Simulation summary

Task: estimate the PBE result for the (11-20) face of BaLu2Zr (#187) (6.9 Å film).
Answer: N(E) within ~0.2 eV of EF 1.351 states/eV per atom

Q: What does PBE give for the (001) face of pyrite-type CuSe2 (6.1 Å film)?
A: The N(E) within ~0.2 eV of EF is 0.851 states/eV per atom.

Q: What does LDA give for the (110) face of MnFeNi2 (#47) (8.0 Å film) (remark: not the ground state)?
A: The N(E) within ~0.2 eV of EF is 1.364 states/eV per atom, the spin polarization near EF is -6.67 % and the highest spin moment of any atom is 3.481 Bohr magnetons.

Q: What does optB88-vdW give for the (100) face of TiCrO4 (#65) (6.4 Å film)?
A: The N(E) within ~0.2 eV of EF is 0.405 states/eV per atom, the spin polarization near EF is 100 % and the highest spin moment of any atom is 1.914 Bohr magnetons.

Q: What does PBE give for the (10-10) face of TaSiC2 (#186) (5.6 Å film)?
A: The N(E) within ~0.2 eV of EF is 0.404 states/eV per atom.

Task: estimate the RPBE result for the (001) face of β-tin Si (12.4 Å film) (remark: doubtful).
Answer: N(E) within ~0.2 eV of EF 0.400 states/eV per atom

Task: estimate the optB88-vdW result for the (001) surface of NbPS (Immm) (12.0 Å film).
Answer: N(E) within ~0.2 eV of EF 0.312 states/eV per atom

Task: estimate the PBEsol result for the (10-10) surface of Re3Co (P63/mmc) (13.8 Å film).
Answer: N(E) within ~0.2 eV of EF 0.906 states/eV per atom

Task: estimate the LDA result for Sc (Fm-3m).
Answer: N(E) within ~0.2 eV of EF 1.681 states/eV per atom and Fermi-surface average of vF 2.953 10⁵ m/s

Q: What does PBE give for LaAg2 (#74)?
A: The N(E) within ~0.2 eV of EF is 0.830 states/eV per atom.

Q: What does PBE give for the (101) face of CoNiSi4 (#123) (6.2 Å film) (remark: doubtful)?
A: The N(E) within ~0.2 eV of EF is 0.235 states/eV per atom.

Q: What does LDA give for delta-TiH2?
A: The N(E) within ~0.2 eV of EF is 0.590 states/eV per atom and the Fermi-surface average of vF is 1.919 10⁵ m/s.

Q: What does optB86b-vdW give for the (11-20) face of TiNbCN (#160) (9.3 Å film)?
A: The N(E) within ~0.2 eV of EF is 0.381 states/eV per atom.

Q: What does PBEsol give for the (001) face of FeB-type ZrSi (5.3 Å film)?
A: The N(E) within ~0.2 eV of EF is 1.024 states/eV per atom.

Task: estimate the r2SCAN result for the (010) face of cementite-type Pd3P (11.1 Å film).
Answer: N(E) within ~0.2 eV of EF 0.325 states/eV per atom

Task: estimate the PBEsol result for the (100) face of WMo (#65) (4.7 Å film).
Answer: N(E) within ~0.2 eV of EF 1.987 states/eV per atom